Formula, Symmetry, Functional, Result
LiCaCrF6, P312, HSE, theoretical Eg^dir 6.00 eV
KPuP2S7, P21/c, HSE, theoretical band gap Eg 3.15 eV
orthorhombic Cu3 Pd3 Zn2, "Pmmm, #47", r²SCAN, DOS at the Fermi level 0.26 per eV per atom
orthorhombic Si1 Zn1 Zr1, "Pnma, #62", r²SCAN, "ε″ (interband, 0.5 eV) 66; ε″ (interband, 0.75 eV) 43; ε″ (interband, 1 eV) 40; ε″ (interband, 1.25 eV) 30; ε″ (interband, 1.5 eV) 25; ε″ (interband, 2 eV) 22"